DFT results

Q: What does PBE+U give for BaSr3V2O8 (Cm)?
A: The magnetic moment is 0.00 μB per atom.

Task: estimate the PET-MAD-S 1.6 (machine-learned potential) result for Hf₂Nb₃N₅ (R-3m, #166) (10 GPa).
Answer: volume 10.8 Å³ per atom

Q: What does HSE06+D3(BJ)-ATM give for ScZnAlO₄ (R3m, #160) (-3% biaxial (0001) strain at constant perpendicular cell length)?
A: The calculated smallest direct gap is 5.331 eV.

Q: What does r2SCAN give for ordered Hf₀.₂₅Ti₀.₇₅Si₀.₅Ge₀.₅ (Pm, #6) (-1.2% [100] uniaxial strain)?
A: The density of states within about 0.2 eV of the Fermi level is 0.260 states/eV per atom, the energy relative to the unstrained cell is 1.896 meV/atom and the uniaxial stress, positive in tension is -3.194 GPa.